{"compound": "rhombohedral Mn2Fe4Co", "space_group": "No. 160", "method": "PET-OMat-S (machine-learned potential)", "elastic stiffness constant C44 [GPa]": 71.51, "Poisson's ratio ν_H in the Hill approximation": 0.065, "longitudinal sound velocity v_l (polycrystalline) [km/s]": 4.382, "isotropic aggregate V_S [km/s]": 2.989, "Debye temperature from elastic constants [K]": 437.6}
{"compound": "tetragonal TiRh5Zn2", "space_group": "No. 139", "method": "MACE-MPA-0 (machine-learned potential)", "elastic stiffness constant C44 [GPa]": 111.1, "Poisson's ratio ν_H in the Hill approximation": 0.315, "longitudinal sound velocity v_l (polycrystalline) [km/s]": 5.354, "isotropic aggregate V_S [km/s]": 2.782, "Debye temperature from elastic constants [K]": 382.9}
{"compound": "hexagonal MnIr3", "space_group": "No. 194", "method": "PET-OMat-S (machine-learned potential)", "remark": "not the ground state", "elastic stiffness constant C44 [GPa]": 112.0, "Poisson's ratio ν_H in the Hill approximation": 0.237, "longitudinal sound velocity v_l (polycrystalline) [km/s]": 4.513, "isotropic aggregate V_S [km/s]": 2.650, "Debye temperature from elastic constants [K]": 364.7}
{"compound": "Fe9PtPd2", "space_group": "P-3m1", "method": "MACE-MPA-0 (machine-learned potential)", "elastic stiffness constant C44 [GPa]": 35.71, "Poisson's ratio ν_H in the Hill approximation": 0.375, "longitudinal sound velocity v_l (polycrystalline) [km/s]": 4.565, "isotropic aggregate V_S [km/s]": 2.040, "Debye temperature from elastic constants [K]": 291.2}